DFT results

DFT (r2SCAN) gives Ba$_3$Ca$_2$SnS$_6$ [C2] an average nearest-neighbor distance at the 6-coordinate Ca site of 2.955 angstrom.

r2SCAN+D3(BJ) gives CaBiSbF8 [Cm] an average nearest-neighbor distance at the 6-coordinate Ca site of 2.283 angstrom.

hybrid DFT (HSE06) predicts that CaGeP$_2$O$_8$ [C2/m] has an average nearest-neighbor distance at the 6-coordinate Ca site of 2.458 angstrom.

DFT (r2SCAN) predicts that calcium pyrovanadate [C2/m] has an average nearest-neighbor distance at the 6-coordinate Ca site of 2.359 angstrom.